First-principles data

According to HSE06, orthorhombic K2ScTiAs2O (space group Immm, #71) has a calculated band gap of 0.00 eV.
According to HSE06, orthorhombic K4Cu2SbAs (space group Amm2, #38) has a calculated band gap of 1.74 eV.
At the r2SCAN level, tetragonal Ti2WRh9 (space group P4/mmm, #123) shows a calculated band gap of 0.00 eV.
According to r2SCAN+rVV10, CsCdIBr2 (space group P21/m) has a calculated band gap of 3.38 eV.
According to HSE06, monoclinic MnPaI6 (space group C2/m, #12) has a calculated band gap of 2.95 eV.
At the r2SCAN level, tetragonal Zr2FeH5 (space group P4/ncc, #130) shows a calculated band gap of 0.00 eV.
At the HSE06 level, Na3Cr2MoO6 (space group C2/m) shows a calculated band gap of 3.14 eV.
At the HSE06 level, triclinic C11H16Cu3N6OS3 (space group P-1, #2) shows a calculated band gap of 2.21 eV.
At the HSE06 level, triclinic AuGaSn (space group P-1, #2) shows a calculated band gap of 0.00 eV.
At the HSE06 level, orthorhombic RbAlSe2 (space group Fddd, #70) shows a calculated band gap of 3.58 eV.
According to HSE06, rhombohedral MnCr3Te8 (space group R-3m, #166) has a calculated band gap of 0.00 eV.
At the HSE06 level, monoclinic LaSbO4 (space group P2_1/c, #14) shows a calculated band gap of 4.96 eV.
According to r2SCAN, tetragonal Zr2Ni2GaBi (space group I-42d, #122) has a calculated band gap of 0.63 eV.
According to r2SCAN+rVV10, Pa2O2SeS2 (space group R-3m) has a calculated band gap of 0.90 eV.
At the HSE06 level, orthorhombic LaAuS2 (space group Pbcm, #57) shows a calculated band gap of 2.08 eV.
At the HSE06 level, monoclinic Ba3Ni2P4 (space group C2/m, #12) shows a calculated band gap of 0.00 eV.
According to HSE06, trigonal CaNbVO6 (space group P-31c, #163) has a calculated band gap of 3.58 eV.
At the HSE06 level, triclinic C9H14O3 (space group P-1, #2) shows a calculated band gap of 4.58 eV.
At the GW (G0W0 from r2SCAN) level, rhombohedral MgZrO3 (space group R3c, #161) shows a calculated band gap of 7.22 eV.
According to r2SCAN+rVV10, CsNbS6 (space group Cc) has a calculated band gap of 1.97 eV.
At the HSE06 level, rhombohedral Cd2GeI6 (space group R-3m, #166) shows a calculated band gap of 2.67 eV.
According to HSE06, KZnNpO5 (space group C2/c) has a calculated band gap of 2.88 eV.
Experimentally, Ga2Se3 (Cc) has a band gap of 1.98 eV (β, 300 K, electrical). At the HSE06 level, beta-Ga2Se3 (space group Cc, #9) shows a calculated band gap of 2.11 eV.
At the HSE06 level, tetragonal CuAuAl2S4 (space group I-42m, #121) shows a calculated band gap of 2.13 eV.
At the HSE06 level, monoclinic C14H14AgN5O2 (space group P2/c, #13) shows a calculated band gap of 2.55 eV.
According to HSE06, tetragonal K2BaBiH (space group P4/mmm, #123) has a calculated band gap of 1.00 eV.
According to HSE06, Ra2YRuO6 (space group Fm-3m) has a calculated band gap of 2.24 eV.
According to HSE06, trigonal Bi2SbSe3 (space group P-3m1, #164) has a calculated band gap of 0.00 eV.
According to r2SCAN+rVV10, hexagonal VSe2 (space group P-6m2, #187) has a calculated band gap of 0.27 eV.
According to HSE06, trigonal BaYOsO6 (space group P312, #149) has a calculated band gap of 1.29 eV.
At the HSE06 level, tetragonal MgTiPd2Bi2 (space group I-42d, #122) shows a calculated band gap of 0.21 eV.
At the r2SCAN+U+rVV10 level, tetragonal RbK2Cu2Cl7 (space group I4/mmm, #139) shows a calculated band gap of 0.00 eV.